Computed values

At the DFT (r2SCAN) level, a two-dimensional crystal of NaScI4 shows an ionization potential of 6.37 eV.

At the DFT (r2SCAN) level, Y2Sc3N5 [R-3m] (-4.5% biaxial strain in the (0001) plane) shows an energy relative to the unstrained cell of 78.05 meV/atom and a mean in-plane stress, positive in tension of -23.06 GPa.